First-principles data

Calculations on Zr(CH3)Cp2Cl adsorbed on Al-terminated D023-ZrAl3(110) with rev-vdW-DF2 yield a d(Cl_ads–Al_surf), shortest of 2.50 Å, a maximum Zr-C bond length within the adsorbate of 2.53 Å, a r$_{max}$(C–C), adsorbate-internal bonds of 1.43 Å and a r(Zr–Cl) within the adsorbate of 2.53 Å. Calculations on SiMe3Cl adsorbed on fluorinated α-Al2O3(1-102), with 8.2 terminal F and 8.2 bridging F per nm² (molecular adsorbate, areal density 0.82 nm⁻²) with r2SCAN+rVV10 (remark: the surface is metastable, as it has a lower form; a bond of the surface opens) yield a length of the shortest adsorbate-to-surface Cl-Al bond of 2.29 Å, a maximum adsorption-induced Si–Cl bond length change of 0.150 Å and a maximum adsorption-induced Si–C bond length change of -0.026 Å.